formula & symmetry & functional & result \\
\hline
CsRbSiTe3 & C2/m & HSE06 & calculated direct band gap 1.78 eV; calculated E$_{gap}$ with SO coupling 1.66 eV \\
NbRu$_2$Y & Fm$\bar{3}$m & r²SCAN & incompressibility 180 GPa \\